DFT results

DFT-HSE06 run on tetragonal HfRuN (P4/nmm) (remark: without LO-TO splitting) finished: top optical phonon = 659 cm⁻¹
SevenNet-0 (machine-learned potential) run on orthorhombic CaPd₂Pt₂Ag (Imm2) (remark: without LO-TO splitting) finished: top optical phonon = 236 cm⁻¹
PET-OMat-S+D3(BJ) (machine-learned potential) run on monoclinic Ga₂AlTe₃ (C2/m), -1.2% [010] uniaxial strain (remark: without LO-TO splitting) finished: top optical phonon = 373 cm⁻¹
Stillinger-Weber (force field) run on Cd4Zn3S5Te2 (R3m) (remark: without LO-TO splitting) finished: top optical phonon = 431 cm⁻¹